Calculated properties

Q: What does rev-vdW-DF2 give for atomic Cl adsorbed on Al/Co-terminated CoAl(110) precovered with 6.6 H per nm² (0.91 nm² cell)?
A: The shortest adsorbate-to-substrate Cl–Co bond distance is 2.35 Å and the shortest adsorbate-to-substrate Cl–Al bond distance is 2.38 Å.

Task: estimate the rev-vdW-DF2 result for SiHCl2(ads) on (Co,Si)-terminated CoSi(100) with CH2CHCH2(ads) already present at 3.4 nm⁻² (1.17 nm² cell) (remark: the layer rearranges into a higher form than its reference, and a lower one may exist).
Answer: shortest adsorbate-to-substrate Cl–Co bond distance 2.43 Å, shortest adsorbate-to-substrate Si–Co bond distance 2.21 Å, shortest Si_ads–Si_surf distance 2.61 Å, intramolecular Cl–Si bond length of the adsorbed species 2.21 Å and intramolecular Si–H bond length of the adsorbed species 1.50 Å